Computed values

Crystal  Symmetry  Case  Method  Strain energy per atom [meV atom⁻¹]  Average in-plane normal stress (+ tensile, − compressive) [GPa]
Ga4AlP2As3  R3m  -1.5% biaxial strain in the (0001) plane  DFT (PBEsol)  5.737  -2.759